| formula | symmetry | theory | result |
|---|---|---|---|
| cuprous oxide (Cu₂O) | I4₁/amd | r2SCAN shifted to the HSE06 gap | calculated E_onset − Eg 0.12 eV; energy at which direct absorption first reaches 10 per micrometre 1.69 eV; absorption coefficient at 589 nm from direct transitions 37 per μm; η_max of an ideal 0.5 μm thick solar cell (direct transitions only) 28.5 % |
| Li₄MnCr₃P₄O₁₆ | Pm | r2SCAN+U | Curie temperature TC 14 K; magnetic transition temperature (MFA) 31 K; TCW -28 K; energy span of the magnon dispersion 3.8 meV |